Computed values

| Compound | Space group | Method | Film k at 532 nm | Index of refraction of the film at 532 nm |
|---|---|---|---|---|
| Al2CS | P-3m1, no. 164 | r2SCAN with the gap of HSE06, with independent particles | 0.00 | 2.37 |
| Pb2HfTiO6 | P21/c, no. 14 | r2SCAN with the gap of HSE06, with independent particles | 0.00 | 2.53 |
| Tl2TiTa2WO11 | C2/c, no. 15 | r2SCAN with the gap of HSE06, with independent particles | 0.00 | 2.94 |